With GGA-PBEsol, we obtain for the band of the antisymmetric C-H stretch of CH3 bonded to N (the lower in wavenumber of 2 such; 3 modes per cell) at the reacting site after the step O-SiMe3* + Sn(NMe2)4 → O-Sn(NMe2)3* + SiMe3(NMe2) (earlier: SiMe3(NMe2) binds at O-H and loses NMe2 as HNMe2) on α-cristobalite SiO2(101) with 4.9 single silanols per nm² (1.6 nm² cell) (remark: such values missed their lab check in r2SCAN+rVV10; the product may have lower forms) a harmonic wavenumber (intensity-weighted mean) of 2968 cm-1.
With GGA-PBEsol, we obtain for the band of the antisymmetric N-H stretch of weakly hydrogen-bonded NH2 bonded to Hf and Si (the higher in wavenumber of 2 such; one mode per cell) at the reacting site after the step N-H* + N-HfCl3* → (N)2HfCl2* + HCl (earlier: HfCl4 binds at N-H and loses Cl as HCl) on β-Si$_{3}$N$_{4}$(0001) functionalized with NH$_{2}$ at 6.0/nm² and NH at 6.0/nm² (in-plane cell area of 1.5 nm²) (remark: such values missed their lab check in r2SCAN+rVV10; another conformer than in r2SCAN+rVV10; the product may have lower forms) a harmonic wavenumber of 3438 cm-1.
Calculations on the band of the O-H stretch of OH bonded to Si (one mode per cell) at the reacting site after the step O-H* + MoO2Cl2 → O-MoO2Cl* + HCl on fully OH-passivated Si(111) (one group on each first-layer atom) (in-plane cell area of 1.2 nm²) with r2SCAN+rVV10 (remark: an idealized termination; the product may have lower forms) yield a harmonic wavenumber of 3753 cm-1, an anharmonic wavenumber (Morse estimate) of 3563 cm-1 and a harmonic wavenumber with D in place of H of 2732 cm-1.
With GGA-PBEsol, we obtain for the band of the rock of CH3 bonded to three Mo (the higher in wavenumber of 2 such; one mode per cell) at the reacting site after the step OMe* → O* + CH3* (earlier: OMe is adsorbed alone) on clean Mo(110) surface (in-plane cell area of 1.1 nm²) (remark: such values missed their lab check in r2SCAN+rVV10; the product may have lower forms) a harmonic wavenumber of 679 cm-1.